- Zr4AgIn (space group Cmmm): r2SCAN meta-GGA Im ε$_{inter}$ at ħω = 3 eV 13, Im ε$_{inter}$ at ħω = 5 eV 8.3
- Cu$_{2}$HgGeTe$_{3}$S (space group #8): r²SCAN+rVV10 average atomic basin volume of copper from Bader analysis 16.1 Å3, average atomic basin volume of mercury from Bader analysis 27.4 Å3, average atomic basin volume of germanium from Bader analysis 19.2 Å3, average atomic basin volume of tellurium from Bader analysis 34.4 Å3, average atomic basin volume of sulfur from Bader analysis 24.8 Å3